We ran PET-OMAD-S (machine-learned potential) on Al1 As1 Ga1 In1 P2 [C2, monoclinic] and found that its longitudinal acoustic velocity (polycrystalline average) is 5.229 km/s, its shear sound speed (polycrystalline) is 2.841 km/s and its Debye temperature (elastic) is 333.2 K. We ran DFT-PBEsol on the point defect N_C (next to 1 Hf, 2 Nb and 3 Ta) in C8 Hf2 Nb3 Ta3 [C2/m, monoclinic] (12.5% N doping) and found that its density of states within about 0.4 eV of the Fermi energy is 0.295 states/eV per atom. We ran AM05 on a (100)-oriented surface of Mo1 Si1 Ta1 [Pnma, orthorhombic] (film thickness 13.6 Å) (remark: doubtful: it includes the strain energy of another functional's geometry) and found that its specific surface energy is 3.43 J m⁻². When a (100)-oriented surface of Sb2 Sn1 Sr2 [P4/mbm, tetragonal] (film thickness 16.4 Å) is calculated with MS-B86bl (remark: doubtful: it includes the strain energy of another functional's geometry), the specific surface energy is 0.40 J m⁻². We ran HISS on Bi1 Sn3 Te4 [R-3m, rhombohedral] and found that its density of states within about 0.4 eV of the Fermi energy is 0.433 states/eV per atom. We ran HISS on the (10-10) surface of AgAlO2 [P63/mmc] (10.0 Å film) and found that its E_vac − E_CBM is 3.06 eV. When GaAlIn3BP6 [Cm] is calculated with DFT-PBEsol, the formation energy is -0.19 eV atom⁻¹. We ran DFT-r2SCAN on B1 Co1 La1 Rh2 [P2/m, monoclinic] and found that its density of states within about 0.4 eV of the Fermi energy is 0.381 states/eV per atom, its electron spin polarization in an energy window around E_F is -65.20 % and its largest local magnetic moment (spin contribution) is 1.221 Bohr magnetons. We ran DFT-HSE06 on the neutral point defect V_C (site 2 of 5) in ordered Ta0.5Nb0.5C [P-1, triclinic] (32-atom supercell, referenced to the pure elements) (remark: doubtful: it includes the strain energy of another functional's geometry) and found that its formation energy E_f is 0.28 eV. When Ge2 Hf1 Ta2 V1 [I4mm, tetragonal] is calculated with DFT-PBEsol, the density of states within about 0.4 eV of the Fermi energy is 0.625 states/eV per atom, the polycrystalline shear modulus in the Voigt-Reuss-Hill approximation is 38.21 GPa, the E_VRH is 106.6 GPa, the C11 is 198.0 GPa, the C12 is 193.9 GPa and the C13 is 101.6 GPa. We ran MACE-MPA-0 (machine-learned potential) on a neutral La interstitial in La6SnO12 [R-3] (38-atom cell, from the pure elements) and found that its formation energy E_f is -7.74 eV. We ran DFT-HSE06 on a (010)-oriented surface of Hf3 N1 Zr6 [Cmc21, orthorhombic] (film thickness 8.4 Å) (remark: doubtful: it includes the strain energy of another functional's geometry) and found that its specific surface energy is 1.91 J m⁻². When the (100) surface of In4GeS3 [Pmmn] (13.9 Å film) is calculated with DFT-HSE06, the computed energy gap is 0.00 eV. We ran HSE12 on the point defect Hg_Zn (6-fold site) in Ta1 Zn2 [P63/mmc, hexagonal] (sublattice concentration 1/24) and found that its density of states within about 0.4 eV of the Fermi energy is 0.355 states/eV per atom. We ran DFT-PBEsol on a neutral Ca-on-Li antisite (site 2 of 2) in Li2CaPbCl6 [R3] (30-atom cell, from the pure elements) and found that its formation energy E_f is -0.23 eV. We ran AM05 on a (010)-oriented surface of Co2 Ni4 Pt1 [Imm2, orthorhombic] (film thickness 8.7 Å) and found that its vacuum work function is 4.65 eV. We ran DFT-r2SCAN on a (010)-oriented surface of Hf1 N2 Nb1 [Pbcm, orthorhombic] (film thickness 10.5 Å) and found that its density of states within about 0.2 eV of the Fermi energy is 0.329 states/eV per atom. We ran r2SCAN+rVV10 on a neutral Al vacancy (site 1 of 2) in LaFeAl2O6 [R3] (40-atom cell) (remark: not the ground state) and found that its total magnetic moment per cell is 17 Bohr magnetons and its largest local magnetic moment (spin contribution) is 3.744 Bohr magnetons. We ran DFT-PBEsol on Au5In2 [C2/c] and found that its formation energy is -0.15 eV atom⁻¹. When the neutral point defect V_Mg (next to 2 In and 10 Mg) in In1 Mg8 [I4/mmm, tetragonal] (27-atom supercell) is calculated with DFT-r2SCAN, the average displacement of first-nearest-neighbor atoms away from the defect site is -0.022 Å and the maximum atomic displacement in the host lattice is 0.121 Å. When a (101)-oriented surface of ordered Ta0.1Nb0.9 [P4/mmm, tetragonal] (film thickness 9.6 Å) is calculated with DFT-PBEsol, the specific surface energy is 2.67 J m⁻². When the point defect S_Br (3-fold site) in Br4 Ca1 Li2 [C2/m, monoclinic] (sublattice concentration 1/20) is calculated with DFT (LDA), the total magnetic moment per cell is 1 Bohr magnetons and the largest local magnetic moment (spin contribution) is 0.820 Bohr magnetons. We ran DFT-r2SCAN on Ag1 Ba1 Ga6 [P4/mmm, tetragonal] (remark: doubtful: the average over energy may be far from the value at the Fermi level itself, and can even change the other way) and found that its density of states within about 0.4 eV of the Fermi energy is 0.290 states/eV per atom. When the neutral point defect V_Ga (4-fold site) in Bi1 Ga3 Pt4 Sr2 [C222, orthorhombic] (30-atom supercell, referenced to the pure elements) is calculated with SevenNet-l3i5 (machine-learned potential), the formation energy E_f is 0.33 eV.